## LaBiO3 (space group R-3), (10-11) surface, 10.2 Å film
DFT-r2SCAN results
conduction band minimum below the vacuum level: 2.75 eV

## MgPb2S2Se(11-20) slab (space group P3m1), 6.1 Å thick film
DFT-PBEsol results
conduction band minimum below the vacuum level: 4.01 eV

## GdBiO4 (space group P21/c), (001) surface, 3.9 Å film
DFT-HSE06 results
conduction band minimum below the vacuum level: 5.71 eV

## MgSe2(010) slab (space group C2/m), 8.9 Å thick film
DFT-HSE06 results
conduction band minimum below the vacuum level: 4.59 eV

## CsAuH3(100) slab (space group I4/mmm), 9.3 Å thick film
DFT-PBEsol results
conduction band minimum below the vacuum level: 2.39 eV

## alpha-lithium azide(010) slab, 11.5 Å thick film
PBEsol+D3(BJ) results
conduction band minimum below the vacuum level: 1.90 eV

## InSnTe (space group R-3m), sheet, 2 layers
DFT (LDA) results
conduction band minimum below the vacuum level: 4.84 eV

## CdZn2STe2(11-20) slab (space group P3m1), 4.2 Å thick film
mBEEF results
conduction band minimum below the vacuum level: 3.33 eV

## CaSe2O5 (calcium pyroselenite) (space group C2/c), (001) surface plane, 13.4 Å thick film
DFT-HSE06 results
conduction band minimum below the vacuum level: 2.39 eV

## SrV2O6 (space group C2/m), (110) surface, 10.0 Å film
DFT (LDA) results
remark: doubtful: this method may have relaxed the cell to another structure than the given one
conduction band minimum below the vacuum level: 4.39 eV

## BaLaNO (space group Pca21), (100) surface, 3.7 Å film
DFT-PBEsol results
conduction band minimum below the vacuum level: 1.27 eV

## Rb2HfCl6, (10-11) film, about 12 Å thick ({111} on the underlying cubic axes), with Tl for the outermost Rb
HSE12 results
conduction band minimum below the vacuum level: 2.86 eV

## pseudo-scheelite CsO4I(001) slab, 14.4 Å thick film
DFT-HSE06 results
conduction band minimum below the vacuum level: 3.72 eV

## NaCaCoH6(110) slab (space group F-43m), 7.3 Å thick film
TASK results
conduction band minimum below the vacuum level: 1.95 eV

## scheelite zirconium orthogermanate(101) slab, 4.4 Å thick film
DFT-r2SCAN results
conduction band minimum below the vacuum level: 3.50 eV

## RbPS3 (space group Immm), (110) surface, 10.7 Å film
DFT-PBEsol results
conduction band minimum below the vacuum level: 3.35 eV

## Ga5PAs3Sb(11-20) slab (space group R3m), 6.1 Å thick film
DFT-HSE06 results
conduction band minimum below the vacuum level: 4.59 eV

## KCuO2 (potassium cuprate(III)), (100) thin film, thickness of about 9 Å, with substitution of the outermost K by Na
DFT-HSE06 results
conduction band minimum below the vacuum level: 3.51 eV

## Ti2Sn3S6Se4 (space group C2/m), two-dimensional (2D) nanosheet, 1-layer-thick film
r²SCAN+D3(BJ) results
conduction band minimum below the vacuum level: 6.03 eV

## SbTeBr (space group P3m1), two-dimensional (2D) nanosheet, 2L
N12 results
remark: doubtful
conduction band minimum below the vacuum level: 5.59 eV

## KNaCdSnS4(100) slab (space group I-4), 10.5 Å thick film
r²SCAN+rVV10 results
conduction band minimum below the vacuum level: 4.00 eV

## SbSe2 (space group C2/m), two-dimensional (2D) nanosheet, 1-layer-thick film
DFT (LDA) results
conduction band minimum below the vacuum level: 4.28 eV

## HfSiC2(010) slab (space group Pmc2_1), 6.2 Å thick film
revTPSS results
conduction band minimum below the vacuum level: 3.39 eV

## Ag2HgI4 (silver mercuric iodide) (space group I-42m), (101) surface plane, 22.6 Å thick film
HSE12s results
conduction band minimum below the vacuum level: 4.14 eV